According to HSE06 hybrid DFT, the (B(Si)–B(Si)) defect complex in beta-trisilicon tetranitride (charge -1, spin 1/2, about Cs symmetry, nucleus: B with 4 N at 1.59 to 1.71 Å, part of the defect, 1.71 Å from the atom with the most spin) (remark: in a test radical the isotropic part was over 25% off the all-electron value) has an isotropic ¹¹B hyperfine coupling constant of -18.1 MHz and a ¹¹B anisotropic hyperfine constant b (A∥ = a + 2b) of 1.93 MHz.
According to DD-PBE0 on HSE06 geometries, B on Ga's site next to a vacancy of Ga in wurtzite GaN (P63mc) (charge 0, spin 3/2, about C1 symmetry, nucleus: B with 4 N at 1.60 to 1.66 Å, part of the defect, 1.6 Å from the atom with the most spin) has an isotropic ¹¹B hyperfine coupling constant of -7.15 MHz, a ¹¹B anisotropic hyperfine constant b (A∥ = a + 2b) of 0.93 MHz, a ¹¹B nuclear quadrupole coupling eQV_zz/h of -0.22 MHz and an atomic spin population (Voronoi partitioning) of -0.011 electrons.
At the DD-PBE0 on HSE06 geometries level, the (Mg(Si)–B(Si)) defect complex in α-quartz silicon(IV) oxide (charge -2, spin 1/2, about C1 symmetry, nucleus: B with 4 O at 1.44 to 1.47 Å, part of the defect, 1.47 Å from the atom with the most spin) shows an isotropic ¹¹B hyperfine coupling constant of -22.5 MHz, a ¹¹B anisotropic hyperfine constant b (A∥ = a + 2b) of 4.23 MHz, a ¹¹B nuclear quadrupole coupling eQV_zz/h of -0.33 MHz and an atomic spin population (Voronoi partitioning) of -0.012 electrons.
At the DD-PBE0 on HSE06 geometries level, the point defect B(Si) in 3C-carborundum (No. 216) (3C polytype, charge 0, spin 1/2, about C3v symmetry, nucleus: B with 3 C at 1.65 to 1.66 Å, part of the defect, 2.42 Å from the atom with the most spin) shows an isotropic ¹¹B hyperfine coupling constant of -0.39 MHz, a ¹¹B anisotropic hyperfine constant b (A∥ = a + 2b) of 2.06 MHz, a ¹¹B nuclear quadrupole coupling eQV_zz/h of 3.73 MHz and an atomic spin population (Voronoi partitioning) of 0.028 electrons.
According to r2SCAN on HSE06 geometries, the (Vac(N)–Vac(B)) defect complex in c-boron nitride (charge +2, spin 1, about C3v symmetry, nucleus: B with 4 N at 1.56 to 1.57 Å, 3.86 Å from the atom with the most spin, mean of 6 alike) (remark: in a test radical the isotropic part was over 25% off the all-electron value) has an isotropic ¹¹B hyperfine coupling constant of 0.63 MHz and a ¹¹B anisotropic hyperfine constant b (A∥ = a + 2b) of 0.44 MHz.
At the DD-PBE0 on HSE06 geometries level, B on Ge's site in alpha-quartz GeO2 (P3121) (charge +1, spin 1, about C1 symmetry, nucleus: B with 4 O at 1.38 to 1.56 Å, part of the defect, 1.56 Å from the atom with the most spin) (remark: a lower, rearranged state exists) shows an isotropic ¹¹B hyperfine coupling constant of -20.1 MHz, a ¹¹B anisotropic hyperfine constant b (A∥ = a + 2b) of 0.93 MHz, a ¹¹B nuclear quadrupole coupling eQV_zz/h of -1.46 MHz and an atomic spin population (Voronoi partitioning) of -0.037 electrons.
According to r2SCAN on HSE06 geometries, the point defect B(i) in monoclinic hafnium(IV) oxide (charge -2, spin 1/2, about C1 symmetry, nucleus: B with 1 O at 1.48 Å and 5 Hf at 2.26 to 2.83 Å, part of the defect and with the most spin) (remark: this charge is never the stable one; in a test radical the isotropic part was over 25% off the all-electron value) has an isotropic ¹¹B hyperfine coupling constant of 58.1 MHz and a ¹¹B anisotropic hyperfine constant b (A∥ = a + 2b) of 28.6 MHz.
At the PBEsol on HSE06 geometries level, the (Vac(C)–B(C)) defect complex in cubic diamond (carbon) (charge -1, spin 1, about C3v symmetry, nucleus: B with 3 C at 1.57 Å, part of the defect, 2.58 Å from the atom with the most spin) shows an isotropic ¹¹B hyperfine coupling constant of -6.43 MHz, a ¹¹B anisotropic hyperfine constant b (A∥ = a + 2b) of -0.81 MHz, a ¹¹B nuclear quadrupole coupling eQV_zz/h of 4.01 MHz and an atomic spin population (Voronoi partitioning) of -0.027 electrons.
At the r2SCAN on HSE06 geometries level, B on Si's site next to In on Si's site in diamond cubic Si (Fd-3m) (charge -1, spin 1/2, about C3v symmetry, nucleus: B with 3 Si at 2.04 Å and 1 In at 2.46 Å, part of the defect and with the most spin) (remark: in a test radical the isotropic part was over 25% off the all-electron value) shows an isotropic ¹¹B hyperfine coupling constant of 44.2 MHz and a ¹¹B anisotropic hyperfine constant b (A∥ = a + 2b) of 17.1 MHz.
According to PBEsol on HSE06 geometries, the (H(i)–B(Ge)) defect complex in zinc-blende SiGe (an ordered alloy, charge -1, spin 1/2, about C3v symmetry, nucleus: B with 1 H at 1.32 Å and 3 Si at 2.05 Å, part of the defect, 3.06 Å from the atom with the most spin) (remark: this charge is never the stable one; probably depends on the cell's size) has an isotropic ¹¹B hyperfine coupling constant of 48.7 MHz, a ¹¹B anisotropic hyperfine constant b (A∥ = a + 2b) of 4.99 MHz, a ¹¹B nuclear quadrupole coupling eQV_zz/h of 1.11 MHz and an atomic spin population (Voronoi partitioning) of 0.072 electrons.